DFT-PBE predicts that Ta3VS10 [Pmm2] has a N(E) within ~0.4 eV of E_F of 0.462 states/eV per atom.
DFT-PBEsol gives Zn₂SnGeO₆ [R3] (+1.5% (101̄0) biaxial strain, out-of-plane dimension fixed) a reciprocal of the direction-averaged inverse hole effective mass of 2.592 m0, an E(ε) − E(0) of 5.972 meV per atom and an average of the two in-plane principal stresses (tension taken as positive) of 6.295 GPa.
MACE-MPA-0 (machine-learned potential) gives Mo₆SiAs [Pm3̄] an aggregate compressional wave velocity V_P of 6.323 km s⁻¹, an aggregate shear-wave velocity V_S of 2.812 km s⁻¹ and a Debye temperature from elastic wave velocities of 382.1 K.
SCAN gives Li₂CoGeO₄ [P2/m] (ε_[010] = +2%, uniaxial) a net magnetic moment μ of 0.4 μ_B/atom.
DFT-PBE gives zincblende cuprous chloride [F4̄3m] a theoretical density of 4.083 g/cm³, an avg. NN distance r_NN of 2.356 Å, a unit-cell edge length a of 5.441 Å and a shortest interatomic distance involving Cu of 2.356 Å. As measured, it has a density of 4.14 g/cm³ (γ, zincblende) and a = 5.417 Å (zincblende).
HSE06@PBE predicts that Ga2O3 [Cc] has a calculated band gap of 4.3 eV. In the lab, Ga2O3 (β, monoclinic) shows a band gap of 4.6 eV (direct, approximate).
rev-vdW-DF2 predicts that Mo₃WS₈ [Imm2] has a volume per atom of 18 Å^3/atom.
optB88-vdW gives MgCdTe₂ [R3m] a calculated min. direct gap of 1.176 eV.